Computed values

formula & space group & system & functional & remark & result \\
\hline
ordered Hf₀.₅Ti₀.₅N(100) & #129 & film thickness 9.4 Å & PBEsol & - & density of states within about 0.2 eV of the Fermi level 0.363 states/eV per atom \\
NbAsP & - & slab cut parallel to the (100) plane, thickness t ≈ 8 Å (ordered-cell indices), Si substitution at the outermost As sites & PBEsol & - & density of states within about 0.2 eV of the Fermi level 0.452 states/eV per atom \\
WCoAl(0001) & #151 & film thickness 6.4 Å & r2SCAN & - & density of states within about 0.2 eV of the Fermi level 0.514 states/eV per atom \\
WOS & Cmmm & (100) surface, 10.4 Å film & PW91 & - & density of states within about 0.2 eV of the Fermi level 0.674 states/eV per atom \\
Mo2C & Pbcn & (010) surface, 12.0 Å film & LDA & - & density of states within about 0.2 eV of the Fermi level 0.623 states/eV per atom \\
PtPdGe₂ & #31 & - & PBEsol & - & density of states within about 0.2 eV of the Fermi level 0.256 states/eV per atom \\
CsCl-type cobalt monoaluminide & - & - & PBEsol & - & density of states within about 0.2 eV of the Fermi level 0.407 states/eV per atom \\
TiH2 & - & (110) film, about 8 Å thick, with Lu for the outermost Ti & WC & - & density of states within about 0.2 eV of the Fermi level 0.466 states/eV per atom \\
inverse Heusler Mn₂RuSi & - & - & PBEsol & doubtful & density of states within about 0.2 eV of the Fermi level 0.319 states/eV per atom; mean Fermi velocity 2.420 10⁵ m/s; spin polarisation near the Fermi level 82.64 %; largest spin moment on one atom 2.517 μB \\
NiS (nickel sulphide) & - & slab cut parallel to the (001) plane, about 14 Å thick, with tellurium in place of the outermost sulfur & PBE & - & density of states within about 0.2 eV of the Fermi level 0.718 states/eV per atom \\
TaVC & #156 & - & r2SCAN & - & density of states within about 0.2 eV of the Fermi level 0.328 states/eV per atom; mean Fermi velocity 2.920 10⁵ m/s \\
Ti2SiGe & C2/m & (010) surface, 3.7 Å film & PBE & - & density of states within about 0.2 eV of the Fermi level 1.634 states/eV per atom \\